According to LDA (VWN), PtTi in P4/mmm (remark: doubtful: it includes the strain energy of another functional's geometry) has an energy relative to the P213 structure of -153.5 meV/atom. According to PET-OMat-S (machine-learned potential), nickel germanide (NiGe) in C2/m has an energy relative to the P213 structure of -24.68 meV/atom.